Computed values

glassy InGaZnO4, O atom (bonded to 1 In and 2 Ga; 3.98 Å from the defect) at interstitial H (charge -1; as H on metal; nearest metals Ga at 1.7 Å, Zn at 1.7 Å, Ga at 3.0 Å, In at 3.3 Å and Ga at 3.4 Å) / r2SCAN (remark: such values missed their lab check; a learned potential made the glass; the structure isn't a minimum in HSE06; usually not the lowest form at this charge) / quadrupole coupling C_Q of ¹⁷O 4.53 MHz / field-gradient asymmetry η 0.31